Computed values

Formula & Case & Theory & Largest force drawing O back toward the surface [eV/Å] & O height change z − z$_0$ at the peak restoring force [Å] & Zenith angle of the direction of travel as the ejected O clears the surface [deg] & in-plane E$_k$ of the O recoil as it escapes the surface [eV] & Kinetic energy of the substrate when O clears the surface [eV] & Maximum atomic displacement in the slab as the O atom clears the surface [Å] \\
\hline
initially bare cubic TaN(100), then modified (added O: 2.6 per nm²) & recoil ejection of O from the surface, one trajectory with 9.244 eV imparted along the outward normal to the topmost atom, O, held to the surface by 1 O-Ta bond, 0.77 nm² surface cell at 0 K & r2SCAN molecular dynamics & 7.85 & 0.44 & 2 & 0.00 & 0.09 & 0.17 \\